Computed values

| compound | symmetry | system | method | remark | result |
|---|---|---|---|---|---|
| BiSe2 | C2/m | (31-2) surface, ending in Se over Se, Se and Bi, from the bulk band edges | HSE06 | - | conduction band minimum below the vacuum level 4.08 eV |
| Zn2As2O7 | C2/c | Si on As's site, site 8f at 0.24 0.02 0.54 | r2SCAN with HSE06 band edges | further charges may be stable | emission linewidth at room temperature for electron capture by the 0 charge state 0.73 eV |
| hexagonal WSi₂ | - | (101̄0) face, outermost layer a half layer of Si, subsurface Si, from the bulk band edges | r2SCAN | - | ionisation energy 4.21 eV |
| Pt₂Pd₃Mn | No. 65 | (131) face, outermost layer Pt2Pd3Mn, subsurface Pt2Pd3Mn | r2SCAN | - | shift of the outer Pd atoms toward the vacuum, relative to the slab midplane 0.01 angstrom; shift of the outer Pt atoms toward the vacuum, relative to the slab midplane -0.05 angstrom; shift of the outer Mn atoms toward the vacuum, relative to the slab midplane -0.03 angstrom |
| cubic diamond (C) | - | Al_{C}–Si_{C} center | HSE06 | - | E_b for E_F at the VBM (isolated defects minus complex) 1.14 eV; E_b for E_F at midgap (isolated defects minus complex) -3.16 eV; E_b for E_F at the CBM (isolated defects minus complex) -3.47 eV; E_b for neutral pair from neutral constituents (isolated defects minus complex) -1.38 eV |
| CaK₃HP₂O₈ | No. 12 | (100) face, outermost layer O, subsurface K | r2SCAN | - | shift of the outer O atoms toward the vacuum, relative to the slab midplane -0.16 angstrom |
| Ga₀.₀₃₆B₀.₉₆₄As | No. 216 | disordered solid solution | r2SCAN | - | mean atomic volume 14.0 Å^3/atom |
| 4H-SiC | - | S_{C}–Oᵢ center | HSE06 | - | E_b for E_F at midgap (isolated defects minus complex) 0.21 eV; E_b for E_F at the CBM (isolated defects minus complex) 1.12 eV; E_b for neutral pair from neutral constituents (isolated defects minus complex) 2.41 eV |
| FeAl | P4/mmm | dilute Zn solute | r2SCAN | it replaces Fe | heat of solution ΔH_sol at the solubility limit 0.25 eV; relaxation volume ΔV_rel 2.6 Å³ per solute atom |
| CoRhSe4 | P2/m | - | r2SCAN+rVV10 | - | out-of-plane distance between a layer's outermost nuclei 2.86 angstrom; center-to-center distance between adjacent layers in the bulk 5.08 angstrom; shortest distance between atoms in adjacent layers 3.23 angstrom |
| Mg₃Rb₄H₁₀ | No. 64 | Co_{Mg} center, Wyckoff 4a, (x, y, z) = (0, 0, 0), μ_i fixed by the compound's decomposition products | r2SCAN with HSE06 band edges | further charges may be stable | energy of defect formation with the Fermi level at the gap centre -0.53 eV |
| ordered AgSn₀.₅Ge₀.₅S₂ | No. 31 | (010) face, outermost layer 2 S, subsurface 2 Ag, from the bulk band edges | HSE06 | - | conduction band minimum below the vacuum level 3.72 eV |
| MgCd2Se2S | Cmc21 | N on S's site | HSE06 | further charges may be stable | acceptor ionization energy (0/−) 0.44 eV; (0/−) acceptor level below the conduction band 2.03 eV |
| MgBa₂C₆O₆N₆ | No. 148 | (0001) face, outermost layer Ba, subsurface C₃O₃N₃, from the bulk band edges | r2SCAN | - | ionisation energy 5.49 eV |
| SeS | No. 70 | (133) face, outermost layer SeS, subsurface SeS and SeS | r2SCAN+rVV10 | - | average surface stress (f_xx + f_yy)/2 (positive in tension) 0.1 N/m |
| MoIn₂O₆ | No. 136 | Inᵢ center | r2SCAN with HSE06 band edges | further charges may be stable | zero-phonon transition energy for hole capture by the q = +2 defect 2.00 eV; lattice relaxation energy for hole capture by the +2 charge state 0.63 eV; avg. phonon energy (h⁺ capture at q = +2) 74 meV; Huang–Rhys factor (lower bound) for hole capture in the +2 charge state 8.5; classical hole capture barrier (q = +2) 0.74 eV; free-to-bound emission peak (radiative hole capture, initial q = +2) 1.37 eV |
| MgSO₄ | No. 63 | Li_{Mg} center | r2SCAN with HSE06 band edges | further charges may be stable | number of unpaired electrons in the 0 charge state 1; number of unpaired electrons in the -1 charge state 0.00 |
| Cs2NaC6N9 | P63/m | (10-10) surface, ending in N over Cs2C2N2, from the bulk band edges | HSE06 | - | ionisation energy 6.30 eV |
| Sr₂Ge₂Se₅ | No. 14 | N_{Se} center, Wyckoff position 4e (0.1, 0.09, 0.94), at the chemical potential limit most favorable to the defect | r2SCAN+rVV10 with HSE06 band edges | - | energy of defect formation with the Fermi level at the gap centre 2.25 eV |
| NaCaMn2(HPO4)2(PO4) | C2/c | (10-1) surface, ending in O (out of MnPO2) over O, MnPO (out of MnPO2) and O, from the bulk band edges | HSE06 | - | ionisation energy 7.01 eV |
| SnGa₂MgN₄ | No. 121 | (001) face, outermost layer a half layer of Ga, subsurface 2 N, from the bulk band edges | r2SCAN | - | conduction band minimum below the vacuum level 3.51 eV |
| ThCr2Si2-type BaCo2As2 | I4/mmm | (101) surface, ending in As over Co | r2SCAN | - | magnetic moment within the atomic spheres of the uppermost Co atoms 1.55 Bohr magnetons |
| RhBaN | No. 131 | (101) face, outermost layer Rh, subsurface Ba | r2SCAN | - | workfunction 3.02 eV |
| NiBi₂O₆ | No. 136 | - | r2SCAN | - | magnitude of m_s(Ni) with SOC 1.58 Bohr magnetons |
| ordered zinc-blende In₀.₅Ga₀.₅As | - | Agᵢ migration, +1 charge state | RPA+ on HSE06's orbitals | The program warned of gap_may_close | activation energy for 3D migration 0.35 eV |
| Ir₃MnLa₂ | No. 166 | (0001) face, outermost layer a half layer of Mn, subsurface La | r2SCAN | - | shift of the outer Mn atoms toward the vacuum, relative to the slab midplane -0.18 angstrom |
| α-quartz SiO₂ | No. 154 | V_{O}–Hᵢ center | r2SCAN | - | metastable (+/0) donor level above the valence band 4.25 eV; metastable acceptor ionization energy (0/−) 4.40 eV |
| monoclinic ZrO₂ | - | La_{Zr}–Nb_{Zr} center | r2SCAN | - | lowest total energy found for defects 4.56 Å apart minus that of the nearest pair in the 0 charge state 0.21 eV |
| MgGeN2 | I-42d | Mg on Ge's site | HSE06 | further charges may be stable | (−/2−) double acceptor level above the valence band 1.56 eV; (−/2−) double acceptor level below the conduction band 2.40 eV |
| Ta2V3Si | P63/mmc | (11-20) surface, ending in half a plane of V over Ta2VSi | r2SCAN | - | shift of the outer V atoms toward the vacuum, relative to the slab midplane -0.14 angstrom |
| hexagonal La₂O₃ | No. 164 | Ge_{La}–N_{O} center | r2SCAN | the host may rearrange around Ge_La–N_O(-2) | metastable (−/2−) double acceptor level above the valence band 2.43 eV; metastable (2−/3−) triple acceptor level above the valence band 4.08 eV |
| InAgGeTe₄ | No. 82 | In_{Ge} center | DD-RSH-CAM | - | acceptor ionization energy (0/−) 0.03 eV; (0/−) acceptor level below the conduction band 1.37 eV |